Within DFT (PBEsol), monoclinic Sc2AlInO6 (scandium aluminum indium oxide) (space group P2_1/c, #14) is found to have a shear modulus (Hill average) of 76.77 GPa, a Young's modulus (Hill average) of 202.3 GPa, a highest zone-centre vibration of the computed cell of 685.2 cm⁻¹, a Poisson's ratio (Hill average) of 0.317, a longitudinal speed of sound in a polycrystal of 7.445 km/s and a transverse speed of sound in a polycrystal of 3.851 km/s. trigonal SnPbSi2Se6 (space group P312, #149) was studied in rVV10, where its shear modulus (Hill average) equals 8.91 GPa, its Young's modulus (Hill average) equals 23.91 GPa, its elastic constant C11 equals 70.46 GPa, its elastic constant C12 equals 27.00 GPa, its elastic constant C13 equals 7.34 GPa and its elastic constant C33 equals 30.13 GPa. I4BrF3 (space group Imm2) was studied in PET-MAD-S 1.6+D3(BJ) (machine-learned potential), where its shear modulus (Hill average) equals 4.88 GPa, its Young's modulus (Hill average) equals 12.42 GPa, its highest zone-centre vibration of the computed cell equals 429.2 cm⁻¹, its energy of mixing from IBr and IF in the Cmcm structure equals -3.387 meV/atom, its Poisson's ratio (Hill average) equals 0.271 and its longitudinal speed of sound in a polycrystal equals 1.884 km/s. Within DFT (PBEsol), CdIn2SiO6 (space group R3) is found to have a shear modulus (Hill average) of 61.37 GPa, a Young's modulus (Hill average) of 164.0 GPa, an elastic constant C11 of 306.2 GPa, an elastic constant C12 of 163.6 GPa and an elastic constant C13 of 97.25 GPa. Within MACE-MPA-0 (machine-learned potential), rhombohedral Sn2AsS (space group R-3m, #166) is found to have a shear modulus (Hill average) of 22.42 GPa, a Young's modulus (Hill average) of 59.26 GPa, an elastic constant C11 of 88.92 GPa, an elastic constant C12 of 40.40 GPa, an elastic constant C13 of 44.00 GPa and an elastic constant C33 of 67.10 GPa. Within SevenNet-0 (machine-learned potential), TiZr5C3 (space group R3) is found to have a shear modulus (Hill average) of 46.79 GPa, a Young's modulus (Hill average) of 124.2 GPa, an elastic constant C11 of 218.5 GPa, an elastic constant C12 of 73.27 GPa, an elastic constant C13 of 81.64 GPa and an elastic constant C33 of 169.8 GPa. Ta2HfNbC2 (space group P-1) was studied in SevenNet-l3i5 (machine-learned potential), where its shear modulus (Hill average) equals 85.12 GPa, its Young's modulus (Hill average) equals 225.7 GPa, its highest zone-centre vibration of the computed cell equals 673.4 cm⁻¹, its energy of mixing from TaNbC and TaHfC in the C2/m structure equals -7.984 meV/atom, its Poisson's ratio (Hill average) equals 0.326 and its longitudinal speed of sound in a polycrystal equals 5.156 km/s. orthorhombic InAl3AsBi3 (space group Amm2, #38) was studied in PET-MAD-S 1.6 (machine-learned potential), where its shear modulus (Hill average) equals 24.33 GPa, its Young's modulus (Hill average) equals 62.16 GPa, its Poisson's ratio (Hill average) equals 0.278, its longitudinal speed of sound in a polycrystal equals 3.641 km/s, its transverse speed of sound in a polycrystal equals 2.020 km/s and its elastic Debye temperature equals 212.7 K. orthorhombic Ca2AlNO2 (space group Cmc2_1, #36) was studied in SevenNet-l3i5 (machine-learned potential), where its shear modulus (Hill average) equals 33.03 GPa, its Young's modulus (Hill average) equals 89.02 GPa, its Poisson's ratio (Hill average) equals 0.348, its longitudinal speed of sound in a polycrystal equals 7.053 km/s, its transverse speed of sound in a polycrystal equals 3.408 km/s and its elastic Debye temperature equals 463.4 K. Within PET-OMAD-S (machine-learned potential), rhombohedral TaHfMoP3 (tantalum hafnium molybdenum phosphide) (space group R3, #146) is found to have a shear modulus (Hill average) of 112.5 GPa, a Young's modulus (Hill average) of 280.6 GPa, an elastic constant C11 of 259.8 GPa, an elastic constant C12 of 104.5 GPa, an elastic constant C13 of 148.8 GPa and an elastic constant C33 of 397.9 GPa. trigonal Mg2HgZnS4 (magnesium mercury zinc sulfide) (space group P3m1, #156) was studied in PET-OMat-S (machine-learned potential), where its shear modulus (Hill average) equals 20.26 GPa, its Young's modulus (Hill average) equals 54.25 GPa, its elastic constant C11 equals 83.19 GPa, its elastic constant C12 equals 44.14 GPa, its elastic constant C13 equals 38.65 GPa and its elastic constant C33 equals 96.24 GPa. Within PET-MAD-S 1.6+D3(BJ) (machine-learned potential), orthorhombic PSF3 (space group Pmn2_1, #31) is found to have a shear modulus (Hill average) of 6.28 GPa, a Young's modulus (Hill average) of 15.08 GPa and a Poisson's ratio (Hill average) of 0.200. hexagonal Zr2Ag2GaAl intermetallic (space group P-6m2, #187) was studied in MACE-MPA-0 (machine-learned potential), where its shear modulus (Hill average) equals 57.11 GPa, its Young's modulus (Hill average) equals 144.2 GPa, its elastic constant C11 equals 206.6 GPa, its elastic constant C12 equals 80.11 GPa, its elastic constant C13 equals 62.31 GPa and its elastic constant C33 equals 124.0 GPa. cubic Ti6Ga2C (titanium gallium carbide) (space group Fm-3m, #225) was studied in MACE-MPA-0 (machine-learned potential), where its shear modulus (Hill average) equals 54.67 GPa, its Young's modulus (Hill average) equals 145.1 GPa, its elastic constant C11 equals 170.1 GPa, its elastic constant C12 equals 124.2 GPa, its elastic constant C44 equals 96.50 GPa and its Poisson's ratio (Hill average) equals 0.327. Rb2K2Na4Se3S (space group I4mm) was studied in DFT (PBEsol), where its shear modulus (Hill average) equals 11.23 GPa, its Young's modulus (Hill average) equals 28.83 GPa, its highest zone-centre vibration of the computed cell equals 222.2 cm⁻¹, its energy of mixing from RbKNa2Se2 and RbKNa2S2 in the P4mm structure equals 3.384 meV/atom, its Poisson's ratio (Hill average) equals 0.283 and its longitudinal speed of sound in a polycrystal equals 3.552 km/s. BaAgGaSn2 (space group I4mm) was studied in PET-OMat-S (machine-learned potential), where its shear modulus (Hill average) equals 20.48 GPa, its Young's modulus (Hill average) equals 53.43 GPa, its elastic constant C11 equals 60.03 GPa, its elastic constant C12 equals 36.61 GPa, its elastic constant C13 equals 36.34 GPa and its elastic constant C33 equals 73.02 GPa. tetragonal SrCu2P4 (strontium copper phosphide) (space group I4/mmm, #139) was studied in PET-MAD-S 1.6 (machine-learned potential), where its shear modulus (Hill average) equals 40.16 GPa, its Young's modulus (Hill average) equals 103.6 GPa, its elastic constant C11 equals 145.8 GPa, its elastic constant C12 equals 51.92 GPa, its elastic constant C13 equals 56.39 GPa and its elastic constant C33 equals 120.3 GPa. monoclinic Zn2Sn2S3Se (space group Cm, #8) was studied in SevenNet-l3i5 (machine-learned potential) (remark: doubtful: it relaxed to a cell whose proportions differ from the given one's by over 8%), where its shear modulus (Hill average) equals 6.37 GPa, its Young's modulus (Hill average) equals 16.71 GPa, its Poisson's ratio (Hill average) equals 0.311, its longitudinal speed of sound in a polycrystal equals 2.387 km/s, its transverse speed of sound in a polycrystal equals 1.250 km/s and its elastic Debye temperature equals 137.7 K. monoclinic TaW2Nb intermetallic (space group Pm, #6) was studied in PET-OMAD-S (machine-learned potential), where its shear modulus (Hill average) equals 67.77 GPa, its Young's modulus (Hill average) equals 184.6 GPa, its Poisson's ratio (Hill average) equals 0.362, its longitudinal speed of sound in a polycrystal equals 4.413 km/s, its transverse speed of sound in a polycrystal equals 2.051 km/s and its elastic Debye temperature equals 269.9 K. Within r2SCAN meta-GGA, half-Heusler TiPtSn (space group F-43m, #216) is found to have a shear modulus (Hill average) of 63.00 GPa, a Young's modulus (Hill average) of 166.0 GPa, an elastic constant C11 of 220.1 GPa, an elastic constant C12 of 117.4 GPa, an elastic constant C44 of 72.21 GPa and a Poisson's ratio (Hill average) of 0.318. Within PET-OMat-S (machine-learned potential), monoclinic Ag2HgSiSeTe3 (space group Cm, #8) is found to have a shear modulus (Hill average) of 7.58 GPa, a Young's modulus (Hill average) of 20.89 GPa, a Poisson's ratio (Hill average) of 0.378, a longitudinal speed of sound in a polycrystal of 2.524 km/s, a transverse speed of sound in a polycrystal of 1.117 km/s and an elastic Debye temperature of 119.5 K. Within SevenNet-0 (machine-learned potential), tetragonal MoCo4Al3 intermetallic (space group P4/mmm, #123) is found to have a shear modulus (Hill average) of 50.43 GPa, a Young's modulus (Hill average) of 139.5 GPa, an elastic constant C11 of 286.3 GPa, an elastic constant C12 of 125.9 GPa, an elastic constant C13 of 182.8 GPa and an elastic constant C33 of 232.7 GPa. hexagonal Y3CuPbS7 (yttrium copper lead sulfide) (space group P6_3, #173) was studied in PET-MAD-S 1.6 (machine-learned potential), where its shear modulus (Hill average) equals 25.81 GPa, its Young's modulus (Hill average) equals 68.04 GPa, its elastic constant C11 equals 104.4 GPa, its elastic constant C12 equals 51.56 GPa, its elastic constant C13 equals 44.55 GPa and its elastic constant C33 equals 78.50 GPa. cubic Hf3TiC4 (hafnium titanium carbide) (space group Pm-3m, #221) was studied in PET-OMAD-S (machine-learned potential), where its shear modulus (Hill average) equals 158.2 GPa, its Young's modulus (Hill average) equals 387.5 GPa, its elastic constant C11 equals 518.2 GPa, its elastic constant C12 equals 92.74 GPa, its elastic constant C44 equals 129.5 GPa and its Poisson's ratio (Hill average) equals 0.225.